Simulation summary

Calculations on a C atom (in C9H24HfN3; bonded to 3 H and N; one of 3 alike) of the adsorbed product of the step O-H* + Hf(NEtMe)4 → O-Hf(NEtMe)3* + HNEtMe on α-cristobalite SiO2(101) with 4.9 single silanols per nm² (coverage 0.61 per nm²) with r2SCAN ΔSCF on r2SCAN+rVV10 geometries (remark: its lab check passed, but had no case like this; the product may have lower forms) yield a BE(C 1s) relative to E$_{vac}$ of the surface prior to adsorption (single-line experimental calibration) of 290.55 eV.